Computed values

Crystal & Symmetry & Functional & Total energy with respect to the Amm2 structure [meV atom⁻¹] \\
\hline
tetragonal BaTiO3 & P4mm & CHGNet 0.3.0 (machine-learned potential) & 2.52 \\